Simulation summary

## trigonal gallium aluminum nitride (GaAlN<sub>2</sub>) in No. 156
PBEsol results
electron effective mass m*: 0.23 m_0

## ZrTa in P-3m1
PET-OMAD-S (machine-learned potential) results
minimum optical phonon frequency ω<sub>min</sub> at the Γ point (imaginary modes negative): -46.17 cm^-1

## rhombohedral copper cadmium selenide (CuCdSe<sub>2</sub>) in No. 160, lattice fixed to that of CuZnSe<sub>2</sub>
PBEsol results
density of states N(E) averaged over approximately E<sub>F</sub> ± 0.2 eV: 0.478 states/eV per atom
Fermi-surface average of v<sub>F</sub>: 4.817 10⁵ m/s

## monoclinic Zn<sub>3</sub>CdS<sub>3</sub>Se in No. 8, (001)-plane biaxial strain: +0.8%
PBE results
atomic volume: 23 Å³/atom

## tetragonal titanium oxide (TiO<sub>2</sub>) in No. 137, lattice fixed to that of HfO<sub>2</sub>
HSE06 results
calculated band-gap energy: 3.3 eV
lab value: unstrained TiO2 (phase not stated): band gap 3.0 eV (298 K)

## orthorhombic Pd<sub>2</sub>Ru<sub>3</sub>Ge<sub>2</sub>Si<sub>3</sub> in No. 65
PBEsol results
atomic volume: 13 Å³/atom

## monoclinic lithium gallium sulfide (LiGaS<sub>2</sub>) in No. 4
PET-OMAD-S+D3(BJ) (machine-learned potential) results
ΔE<sub>f</sub>: -1.1 eV/atom

## monoclinic Hf<sub>2</sub>GeSi<sub>3</sub> in No. 5
SevenNet-0 (machine-learned potential) results
ΔE<sub>f</sub>: -0.5 eV/atom